DFT results

WC gives rhombohedral Pb2CdSn2S5 [R-3m] (under biaxial strain of +1.5% in the (0001) plane) a strain energy per atom of 3.145 meV/atom and an average in-plane stress (σ_xx + σ_yy)/2 (tensile > 0) of 1.332 GPa.

PET-MAD-S 1.6 (machine-learned potential) predicts that tetragonal Cu2AlBSe4 [I-4] (uniaxial [001] strain of +1.5%) has a strain energy per atom of 0.845 meV/atom and a tension-positive uniaxial stress of 0.952 GPa.

Hartree-Fock predicts that trigonal MgHgZnSe3 [P3m1] (under biaxial strain of -3% in the (11-20) plane) has a strain energy per atom of 15.29 meV/atom and an average in-plane stress (σ_xx + σ_yy)/2 (tensile > 0) of -2.910 GPa.

MACE-MPA-0 (machine-learned potential) predicts that MgGeP2 [I-42d] (+2.25% shear strain between [100] and [001]) has a strain energy per atom of 1.317 meV/atom and a shear stress σ_s of 0.842 GPa.

DFT (PBEsol) gives rhombohedral Y2LuAlO6 [R-3] (under biaxial strain of +2% in the (10-10) plane) a strain energy per atom of 8.055 meV/atom and an average in-plane stress (σ_xx + σ_yy)/2 (tensile > 0) of 5.282 GPa.

HISS+SOC gives monoclinic Zr8AgAuIn2 [C2/m] (under biaxial strain of +1% in the (001) plane) (remark: doubtful) a strain energy per atom of 1.591 meV/atom.

MS2 gives tetragonal B3As2Sb [I-4m2] (under biaxial strain of +2% in the (001) plane) a strain energy per atom of 9.966 meV/atom and an average in-plane stress (σ_xx + σ_yy)/2 (tensile > 0) of 5.311 GPa.

DFT (LDA) predicts that rhombohedral Pb4CdSTe4 [R-3m] (under biaxial strain of +1.6% in the (0001) plane) has a strain energy per atom of 3.339 meV/atom and an average in-plane stress (σ_xx + σ_yy)/2 (tensile > 0) of 1.094 GPa.

DFT (PBEsol) gives orthorhombic ordered Cs0.5Rb0.5Te [Pmc21] (under biaxial strain of +2% in the (001) plane) a strain energy per atom of 1.635 meV/atom and an average in-plane stress (σ_xx + σ_yy)/2 (tensile > 0) of 0.295 GPa.

DFT (r2SCAN) gives hexagonal TiSi2C3 [P63mc] (uniaxial [0001] strain of +2%) a strain energy per atom of 5.595 meV/atom and a tension-positive uniaxial stress of 8.036 GPa.

r2SCAN+D3(BJ) predicts that Ba2LaNbO6 [C2/m] (-1% uniaxial strain along [010]) has a strain energy per atom of 0.737 meV/atom and a tension-positive uniaxial stress of -1.476 GPa.

DFT (r2SCAN) predicts that monoclinic BiO2 (dibismuth tetroxide) [C2/c] (uniaxial [001] strain of +2%) has a strain energy per atom of 1.607 meV/atom and a tension-positive uniaxial stress of 1.669 GPa.

LAK predicts that trigonal Ba3OS2 [P-3m1] (uniaxial [1-100] strain of +1.6%) has a strain energy per atom of 0.846 meV/atom and a tension-positive uniaxial stress of 0.714 GPa.

MEAM (force field) gives orthorhombic MoPt3 [Pmmn] (under biaxial strain of -0.8% in the (100) plane) a strain energy per atom of 2.264 meV/atom and an average in-plane stress (σ_xx + σ_yy)/2 (tensile > 0) of -3.183 GPa.

PET-OMAD-S (machine-learned potential) predicts that β-plumbic oxide [P42/mnm] (under biaxial strain of +1.2% in the (100) plane) has a strain energy per atom of 1.382 meV/atom and an average in-plane stress (σ_xx + σ_yy)/2 (tensile > 0) of 1.560 GPa.

MS1 predicts that Mg6TiO8 [Fm-3m] (+1.5% uniaxial strain along [001]) has a strain energy per atom of 1.268 meV/atom and a tension-positive uniaxial stress of 2.820 GPa.

PET-MAD-S 1.6 (machine-learned potential) predicts that tetragonal ordered InAs0.5P0.25Sb0.25 [I-4] ((001) biaxial strain, ε_∥ = +2%, ε_⊥ = 0) has a strain energy per atom of 8.304 meV/atom and an average in-plane stress (σ_xx + σ_yy)/2 (tensile > 0) of 2.194 GPa.

MACE-MPA-0 (machine-learned potential) gives BaPtBiO6 [P312] (-1% uniaxial strain along [11-20]) a strain energy per atom of 0.425 meV/atom and a tension-positive uniaxial stress of -0.778 GPa.

WC gives tetragonal ordered Mg0.5Hg0.5S [P-4m2] (uniaxial [100] strain of -3%) a strain energy per atom of 3.351 meV/atom and a tension-positive uniaxial stress of -1.439 GPa.

optB88-vdW predicts that Li2HfCl6 [R-3] (-1% uniaxial strain along [11-20]) has a strain energy per atom of 0.328 meV/atom and a tension-positive uniaxial stress of -0.481 GPa.

DFT (r2SCAN) gives K2MgGeSe4 [I-42m] (+3.6% biaxial strain in the (110) plane, other dimensions held) a strain energy per atom of 13.59 meV/atom and an average in-plane stress (σ_xx + σ_yy)/2 (tensile > 0) of 2.056 GPa.

DFT (PBEsol) gives monoclinic ordered Sc0.5Al0.25Ga0.25N [C2/m] ((001) biaxial strain, ε_∥ = +2.4%, ε_⊥ = 0) a strain energy per atom of 17.85 meV/atom and an average in-plane stress (σ_xx + σ_yy)/2 (tensile > 0) of 11.20 GPa.

DFT (PBEsol) predicts that trigonal Pb2SnS2Te [P-3m1] (uniaxial [0001] strain of +1.2%) has a strain energy per atom of 0.541 meV/atom and a tension-positive uniaxial stress of 0.569 GPa.

PET-MAD-S 1.6 (machine-learned potential) predicts that ringwoodite (dimagnesium silicate) (under uniaxial strain of +3% in the [111] direction, other dimensions fixed) has a strain energy per atom of 9.250 meV/atom and a tension-positive uniaxial stress of 10.30 GPa.